Computed values

formula & symmetry & system & functional & remark & result & lab value \\
\hline
Ge$_{3}$InSi$_{6}$ & I-4m2 & non-spin-polarized & DFT (r2SCAN) & - & atomic volume 22.1 Å3/atom & - \\
hexagonal B$_{2}$Ti & - & - & r2SCAN+rVV10 & - & formation energy per atom -1.13 eV per atom & formation enthalpy = -70 kcal/mol (hexagonal) \\
P$_{2}$Sr$_{2}$Zn & Ibam & - & hybrid DFT (HSE06) & - & theoretical bandgap energy 1.41 eV & - \\
AlAs$_{4}$CuGeSi & I-4 & - & r2SCAN, averaged at 300 K & - & average hole effective mass 0.34 m0 & - \\
DyInMg & P-62m & - & PBEsol, quasi-harmonic to first order & - & α$_{L}$ (directional mean, 300 K, PBEsol) 13.6 ×10⁻⁶ K⁻¹; average linear thermal expansion coefficient from 300 to 1000 K calculated with PBEsol 14.1 ×10⁻⁶ K⁻¹; average Grüneisen parameter at 300 K (PBEsol) 1.47; thermal pressure coefficient αK_T at 300 K (PBEsol) 2.39 MPa/K & - \\
pyrochlore O$_{7}$Pr$_{2}$Sn$_{2}$ & - & - & hybrid DFT (HSE06) & 4f levels left out & theoretical bandgap energy 4.39 eV & - \\
As$_{2}$GeS & Pmmn & - & r2SCAN+D4 & - & magnetic moment 0.00 μB/atom & - \\
Li$_{5}$N$_{4}$Re & Pmmn & - & DFT (r2SCAN) & - & ρ 4.28 g/cm3; energy relative to competing phases -106 meV atom⁻¹; cohesive energy of the solid 4.25 eV per atom & - \\
Na$_{2}$O$_{3}$Si & Cmc2$_{1}$ & - & hybrid DFT (HSE06) & - & theoretical direct band gap 6.12 eV & - \\
CaCu$_{2}$Ge$_{2}$Mg & P4/nmm & - & DFT (PBEsol) & - & atomic volume 17.8 Å3/atom & - \\
Al$_{4}$GaW & P6$_{3}$22 & - & DFT (r2SCAN) & - & ρ 6.58 g/cm3; energy relative to competing phases 62 meV atom⁻¹; cohesive energy of the solid 4.29 eV per atom; electronic DOS g(E$_{F}$) 0.13 per eV per atom & - \\
ZrGeAs & P4/nmm & - & DFT (PBEsol) & - & phonon contribution to the resistivity at T = 300 K along the best-conducting axis 13.70 uOhm cm; ρ$_{max}$/ρ$_{min}$ over crystal directions 5.82; resistivity due to phonon scattering at 77 K, calculated with Ziman's formula 2.67 uOhm cm; phonon-limited temperature coefficient of resistivity α (300 K) 0.37 % per K; Drude transport lifetime τ$_{tr}$ at T = 300 K 10.3 fs; Drude plasma frequency ω$_{p}$ from PBEsol 5.00 eV & - \\
AlAuZr & F-43m & - & PET-OMAD & - & isochoric thermal pressure coefficient γ$_{V}$ (ML potential, 300 K) 2.61 MPa/K & - \\
AgS$_{2}$Sb & C2 & - & DFT (r2SCAN) & - & smallest principal value of the conduction-band effective mass tensor 0.13 m0; electron effective mass in the heaviest direction 5.59 m0; conduction-band density of states effective mass 1.60 m0; vertical energy gap from the conduction band edge to the next band up 0.55 eV; closest approach in energy of the next band to the lowest conduction band in the vicinity of the CBM 0.29 eV; absolute CBM offset between spin channels 0.00 eV & - \\
NaPZn & P4/nmm & temperature: 300, grain: 50 & Boltzmann equation in PET-MAD, on a structure that the potential relaxed and DFT didn't & - & κ$_{C}$/(κ$_{P}$ + κ$_{C}$) at 300 K (phonon BTE, ML potential) 4 %; τ$_{4ph}$⁻¹/τ$_{tot}$⁻¹ for heat-carrying phonons at T = 300 K (machine-learned potential, Boltzmann equation) 8 %; phonon mean free path at 50% cumulative lattice thermal conductivity at 300 K (BTE, machine-learning potential) 15.6 nm; direction-averaged κ$_{L}$ for 50 nm grains at 300 K from the phonon BTE with an MLIP 2.28 W/(m K) & - \\
AgBiS2 & R-3m & - & r2SCAN+D4 & - & conduction-band density of states effective mass 0.44 m0; closest approach in energy of the next band to the lowest conduction band in the vicinity of the CBM 1.50 eV; smallest principal value of the conduction-band effective mass tensor 0.19 m0; electron effective mass in the heaviest direction 2.52 m0; vertical energy gap from the conduction band edge to the next band up 1.95 eV; hole density-of-states effective mass 1.70 m0 & - \\